| formula | system | functional | remark | peak total electron-impact ionisation cross-section [Å²] | electron ionization (EI) cross-section peak energy [eV] |
|---|---|---|---|---|---|
| gaseous ZnEt(NMe2) | name: (dimethylamido)(ethyl)zinc | binary-encounter-Bethe (BEB) theory on Hartree-Fock orbitals with an ωB97M-V threshold | not checked against measurements | 16.6 | 76 |
| gaseous SeH(SMe) | name: hydrido(methanethiolato)selenium | binary-encounter-Bethe (BEB) theory on Hartree-Fock orbitals with an ωB97M-V threshold | not checked against measurements | 11.2 | 62 |
| gaseous Zn(iBu) | name: isobutylzinc | binary-encounter-Bethe (BEB) theory on Hartree-Fock orbitals with an ωB97M-V threshold | not checked against measurements | 14.1 | 72 |
| gaseous YCl2(OiPr) | name: dichloro(isopropoxo)yttrium | binary-encounter-Bethe (BEB) theory on Hartree-Fock orbitals with an ωB97M-V threshold | not checked against measurements; Hartree-Fock's electronic state may differ from DFT's | 19.3 | 76 |